Simulation summary

At the PBEsol on HSE06 geometries level, a vacancy of Ga next to a vacancy of O in β-Ga2O3 [C2/m] (charge 0, spin 1/2, on the Ga site with 4 O at a mean 1.84 Å and the O site with 3 Ga at a mean 1.91 Å, about Cs symmetry) shows a net spin on all the Ga atoms of -0.01 electrons and a net spin on all the O atoms of 1.01 electrons.

According to r²SCAN on HSE06 geometries, the Hf<sub>In</sub>–O<sub>i</sub> pair in GaInO<sub>4</sub>Zn [P2/m, no. 10] (Ga/Zn row ordering, q = +2, S = 1/2, In site with 6 O neighbors at 2.19 Å on average, near-Cs symmetry) has a net spin on all the Ga atoms of 0.00 electrons, a net spin on all the Hf atoms of -0.01 electrons, a net spin on all the In atoms of 0.01 electrons, a net spin on all the O atoms of 0.99 electrons and a net spin on all the Zn atoms of 0.00 electrons.

At the HSE06 level, a Li<sub>Ga</sub> center in GaN (spin-1/2 defect with charge -1 in a roughly C_3v configuration) shows a net spin on all the Ga atoms of -0.02 electrons, a net spin on all the Li atoms of 0.02 electrons and a net spin on all the N atoms of 1.00 electrons.

At the r²SCAN on HSE06 geometries level, the Ga<sub>Si</sub>–In<sub>Si</sub> pair in Si (spin-1/2 defect with charge -1 in a roughly C_3v configuration) shows a net spin on all the Ga atoms of 0.27 electrons, a net spin on all the In atoms of 0.21 electrons and a net spin on all the Si atoms of 0.52 electrons.

At the PBEsol on HSE06 geometries level, the V<sub>Ga</sub>–V<sub>P</sub> pair in GaP (-1 charge state, S = 1/2, symmetry close to Cs) (remark: this charge is never the stable one) shows a net spin on all the Ga atoms of 0.71 electrons and a net spin on all the P atoms of 0.29 electrons.

According to HSE06, a Ga<sub>In</sub> center in bixbyite In<sub>2</sub>O<sub>3</sub> [Ia-3, no. 206] (S = 1/2 center of charge +1 and roughly C1 symmetry, on the In site coordinated by 6 O at 2.18 Å on average) has a net spin on all the Ga atoms of -0.01 electrons, a net spin on all the In atoms of -0.03 electrons and a net spin on all the O atoms of 1.04 electrons.

According to DD-PBE0 on HSE06 geometries, a Ga<sub>Si</sub> center in beta-N<sub>4</sub>Si<sub>3</sub> (0 charge state, S = 1/2, symmetry close to Cs) has a net spin on all the Ga atoms of -0.01 electrons, a net spin on all the N atoms of 1.01 electrons and a net spin on all the Si atoms of 0.00 electrons.

According to r²SCAN on HSE06 geometries, the Ga<sub>Zn</sub>–V<sub>Zn</sub> pair in OZn (q = 0, S = 1/2, approximately C1 symmetry) has a net spin on all the Ga atoms of 0.00 electrons, a net spin on all the O atoms of 0.92 electrons and a net spin on all the Zn atoms of 0.09 electrons.

According to DD-PBE0 on HSE06 geometries, a Ga<sub>Sn</sub> center in rutile O<sub>2</sub>Sn [P4<sub>2</sub>/mnm, no. 136] (charge state 0, total spin 1/2, approximate point group C2v) has a net spin on all the Ga atoms of -0.01 electrons, a net spin on all the O atoms of 1.02 electrons and a net spin on all the Sn atoms of -0.02 electrons.